With the Boltzmann equation for a metal (on r2SCAN's electron-phonon coupling, with PBEsol's spin-orbit correction), we obtain for ZrPdPt2 [Cmcm] (spin-orbit: if heavy) a resistivity due to phonon scattering at 300 K, calculated with the r2SCAN functional and any correction for spin-orbit interaction of 26.83 uOhm cm, an electrical resistivity due to phonon scattering at 300 K in the direction of highest conductivity (r²SCAN plus any spin-orbit coupling correction) of 22.53 uOhm cm, a resistivity anisotropy ρ_max/ρ_min (r2SCAN, with any spin-orbit correction) of 1.53, an electron MFP at 300 K of 26.8 nm, a r2SCAN Drude scattering time τ of electrons at 300 K, including any SOC correction of 28.7 fs and a 300 K resistivity of 8-nm-wide square nanowires from r2SCAN, corrected for spin-orbit interaction where applicable of 50.6 uOhm cm.

Calculations on AlBi2Rh3 [#189] (spin-orbit: if heavy) with the Boltzmann equation for a metal (on r2SCAN's electron-phonon coupling, with PBEsol's spin-orbit correction) yield a resistivity due to phonon scattering at 300 K, calculated with the r2SCAN functional and any correction for spin-orbit interaction of 26.46 uOhm cm, a ρ_ph(300 K) along the most conductive axis of 10.15 uOhm cm, a resistivity anisotropy ρ_max/ρ_min of 13.30, an electron mean free path λ at 300 K (r2SCAN, with any SOC correction) of 5.2 nm, a r2SCAN Drude scattering time τ of electrons at 300 K, including any SOC correction of 8.6 fs and a 300 K resistivity of 8-nm-wide square nanowires from r2SCAN, corrected for spin-orbit interaction where applicable of 12.1 uOhm cm.

With phonons alone in r2SCAN, at 300 K, we obtain for AlN3Zr4 [#194] (spin-orbit: if heavy) a resistivity due to phonon scattering at 300 K, calculated with the r2SCAN functional and any correction for spin-orbit interaction of 63.54 uOhm cm and an electron mean free path λ at 300 K (r2SCAN, with any SOC correction) of 5.1 nm.